Simulation summary

A neutral Al vacancy (site 2 of 2) in InGaAlAs3 (P1) (24-atom cell) was studied in DFT-PBEsol, where its average outward displacement of the defect's nearest neighbors equals -0.262 Å and its largest displacement of a host atom equals 0.622 Å.